r2SCAN on r2SCAN+rVV10 geometries gives a surface Ru atom (bonded to 9 Ru, and to Hf of the adsorbate; level with the adsorbate-free surface's top heavy atom) beside intact adsorbed HfCp2Cl2 on clean (0001) surface of ruthenium (adsorbed at a surface density of 0.99 × 10¹⁴ per cm²) (remark: at best metastable, as a reacted form is lower) a Ru Bader charge (ground state) of -0.30 e and a Bader charge on Ru in the core-hole state, including the charge of the hole of -0.56 e.